Simulation summary

structurally amorphous Ru36Al24C40, quenched from the melt by DFT (PBEsol) (remark: some light atoms bonded to each other; not fully relaxed; a learned potential made the glass) -> shortest d(Al–Al) 2.52 Å, smallest distance between aluminum and ruthenium atoms 2.39 Å, smallest distance between aluminum and carbon atoms 1.91 Å, shortest d(Ru–Ru) 2.49 Å, smallest distance between ruthenium and carbon atoms 1.85 Å, shortest d(C–C) 1.32 Å
Sc2Al [P63/mmc], randomly placed Al atoms on Sc sites, 5.9 per 100 lattice sites, or 9% of the Sc sites by DFT (PBEsol) -> minimum interatomic distance r_min for Al-Al pairs 2.59 Å, closest Al···Sc contact 2.73 Å, minimum interatomic distance r_min for Sc-Sc pairs 2.96 Å
Ni3Al (trinickel aluminide) [Pm-3m], antisite disorder, LRO parameter η = 0.00 (η = 1 perfectly ordered, η = 0 random), spins initialized parallel by DFT (PBEsol) -> minimum interatomic distance r_min for Al-Al pairs 2.50 Å, closest Al···Ni contact 2.32 Å, minimum interatomic distance r_min for Ni-Ni pairs 2.39 Å